We ran DFT-PBE on Bi incorporated on the Sb sublattice in marcasite-type nickel diantimonide (1 in every 16 substituted) and found that its density of states N(E) averaged over approximately EF ± 0.4 eV is 0.458 states/eV per atom.

When ZrCuSiAs [P4/nmm] is calculated with DFT (LDA), the density of states N(E) averaged over approximately EF ± 0.4 eV is 0.195 states/eV per atom.

When Ti2NbTa2C5 [R3m] is calculated with DFT-PBEsol, the density of states N(E) averaged over approximately EF ± 0.4 eV is 0.300 states/eV per atom.

When TiOHCl [Pmm2] is calculated with DFT (LDA), the density of states N(E) averaged over approximately EF ± 0.4 eV is 0.541 states/eV per atom, the electron spin polarization in an energy window around EF is -3.27 % and the maximum site-projected spin moment is 0.488 μB.

We ran DFT-PBEsol on Hg3SnS4 [Cmmm] and found that its density of states N(E) averaged over approximately EF ± 0.4 eV is 0.232 states/eV per atom and its highest Γ-point phonon frequency of the simulation cell is 245.1 cm⁻¹.

When ZrAsP [Pmc21] is calculated with DFT-PBEsol, the density of states N(E) averaged over approximately EF ± 0.4 eV is 0.183 states/eV per atom and the mixing energy relative to ZrAs2 and ZrP2 in the Pnma structure is 22.90 meV per atom.

We ran DFT-PBEsol on a neutral Ta-site vacancy in HfTaC2 [R-3m] (periodic cell with 28 atoms) and found that its density of states N(E) averaged over approximately EF ± 0.4 eV is 0.239 states/eV per atom.

When Hf4CN3 [R-3m] is calculated with DFT-PBEsol, the density of states N(E) averaged over approximately EF ± 0.4 eV is 0.262 states/eV per atom.